## ordered Hf0.5Ti0.5Te3, sheet
rSCAN results
remark: doubtful
work function Φ: 5.04 eV

## W3S5Se (space group Cm, #8), +3% (001) biaxial strain, out-of-plane dimension fixed
HSE06@PBE results
calculated smallest valence-to-conduction band gap at the same k-point: 1.103 eV

## BiCl3, sheet, +1.6% uniaxial strain in its plane, at right angles to a shortest lattice vector
GGA-PBE results
energy relative to the unstrained structure: 0.067 meV/atom
2D uniaxial stress σ (positive in tension): 0.125 N/m

## Mg2AsI (space group R3m, #160), -1.5% [11-20] uniaxial strain
HSE06@PBE results
calculated band-gap energy: 1.45 eV